Simulation summary

the gas-phase ion-pair formation e⁻ + nPrOH → C2H5⁻ + CH2OH⁺ + e⁻, parent molecule: 1-propanol / r2SCAN-D4//ωB97X-D3(BJ) (remark: not checked against measurements) / thermodynamic threshold energy at 0 K: 11.41 eV
gas-phase dissociative electron attachment e⁻ + tBuNH2 → CH3C(CH2)(CH3)NH2⁻ + H, parent molecule: tert-butylamine / r2SCAN-D4//ωB97X-D3(BJ) (remark: not checked against measurements) / thermodynamic threshold energy at 0 K: 3.99 eV